DFT results

With r2SCAN+rVV10, we obtain for one Re atom on free-standing graphene with a six-atom hole (one ring) whose 6 rim atoms are replaced by O (remark: this method missed its lab check; a lower state that displaces an atom of the sheet isn't counted) an E_f at the lowest-energy site (μ_Re = bulk Re) of 5.62 eV and an energy at the most stable site relative to an adatom on the pristine sheet of -2.18 eV.